- ordered GaSe0.5S0.5 (P3m1), sheet, 1 layer: SCAN (remark: doubtful) E_vac − E_CBM 3.8 eV
- In3As2Sb (I-4m2), tellurium substitutional on antimony, 1 in 5: MACE-MPA-0 (machine-learned potential) energy of substitution -0.2 eV
- Pd2LaSb2 (P4/nmm), neutral antimony-on-palladium antisite (4-fold site), 30-atom cell: r2SCAN meta-GGA D(E) averaged from about 0.4 eV below to about 0.4 eV above EF 0.359 states/eV per atom
- InMo3Se3(0001) slab (P63/m), 6.7 Å film: DFT (PBEsol) work function 4.3 eV
- NbSiC2(11-20) slab (P3m1), 4.8 Å film: DFT (PBE) D(E) averaged from about 0.2 eV below to about 0.2 eV above EF 0.354 states/eV per atom
- Si2GeN4 (P21/m), carbon substitutional on nitrogen (site 2 of 4), 1 in 16: DFT (PBEsol) (remark: doubtful) net spin magnetization integrated over the cell 0.999 μ_B
- Pt(001) slab, 3.9 Å film: PBE+SOC D(E) averaged from about 0.2 eV below to about 0.2 eV above EF 1.696 states/eV per atom
- ZrGeTe(100) slab (P4/nmm), 7.7 Å film: DFT (PBE) work function 4.3 eV